Calculated properties

Compound & Symmetry & Case & Functional & Calculated band gap [eV] \\
\hline
CdZnS2 & Cm & +5.4% shear strain between [100] and [010] & PBE0@PBE & 3.2 \\